{"formula": "SnTiO4", "sg": "No. 109", "case": "keeping the GeTiO4 lattice", "xc": "DFT (PBE)", "total (electronic + ionic) dielectric constant": 33.3}
{"formula": "InAl3C3", "sg": "No. 187", "case": "+0.5% [0001] uniaxial strain", "xc": "PW91", "DOS near EF (about ±0.2 eV) [states/eV per atom]": 0.260}
{"formula": "Cr2MoO9", "sg": "Cmmm", "xc": "PBE+rVV10L", "net magnetic moment μ [μ_B/atom]": 0.03}
{"formula": "In2AlP3", "sg": "No. 156", "case": "biaxially strained by +2% in the (11-20) plane", "xc": "DFT (PBE)", "remark": "without LO-TO splitting", "highest-frequency Γ mode without LO–TO splitting [1/cm]": 398}